HfS8SnTiZr (No. 10) / rev-vdW-DF2 / V/N: 22 Å3/atom
InGaZnO4 (R3m) / GGA-PBEsol (remark: doubtful) / mean electronic dielectric constant ε_∞: 4.589 / polarization-averaged long-wavelength refractive index: 2.142 [expt.: InGaZnO4 (phase not stated): electronic permittivity 3.6]